formula	space group	functional	result
farringtonite (Mg₃(PO₄)₂)	-	r2SCAN	average Bader charge of Mg 1.78 e; average Bader charge of P 3.89 e; average Bader charge of O -1.64 e
Y4AlGe3	Pmm2	r2SCAN	mean Bader atomic volume of yttrium 17.5 Å^3; mean Bader atomic volume of aluminum 25.2 Å^3; mean Bader atomic volume of germanium 30.4 Å^3